Compound; Symmetry; Case; Method; Remark; Average residual resistivity per at.% over crystal directions, dilute limit [μΩ cm per at.%]
Cu2Al3; P-3m1; Cu-on-Al antisite defect (Cu_Al), Al site with multiplicity 1 and Wyckoff letter a; PBEsol + defect scattering theory; not checked against measurements; 3.93